Q: What does r2SCAN+U+rVV10 give for V2Te2O7F2 [P-1]?
A: The electron mass within layers is 2.2 m_e, the electron density of states mass is 2.0 m_e, the effective density of conduction states at 300 K is 6.9e+19 per cm³, the distance to the next conduction band of its spin is 0.18 eV, the distance to the conduction bottom of the other spin is 0.50 eV and the hole mass is 12 m_e.

Q: What does r²SCAN give for V₃Rh₅ [Cmmm]?
A: The states at the Fermi level per eV per atom of its element (V 3d) is 0.93 and the states at the Fermi level per eV per atom of its element (Rh 4d) is 0.40.